Calculated properties

gas-phase dissociative ionization e⁻ + Me2C=CH2 → CH3C(CH)CH3 + H⁺ + 2 e⁻, parent molecule: isobutene by ωB97M-V//ωB97X-D3(BJ) → thermodynamic threshold (T = 0 K) 18.24 eV
gas-phase S⁺ formation via e⁻ + SbS → Sb + S⁺ + 2e⁻ by CCSD(T)//ωB97X-D3(BJ) (remark: not checked against measurements) → thermodynamic threshold (T = 0 K) 13.72 eV
the gas-phase ion-pair formation e⁻ + AsH(OMe) → AsH⁻ + OCH3⁺ (rearranged) + e⁻ by CCSD(T)//ωB97X-D3(BJ) (remark: not checked against measurements) → thermodynamic threshold (T = 0 K) 8.91 eV
the gas-phase dissociative electron attachment e⁻ + AsF2Cl → AsFCl⁻ + F by CCSD(T)//ωB97X-D3(BJ) (remark: not checked against measurements) → thermodynamic threshold (T = 0 K) 3.31 eV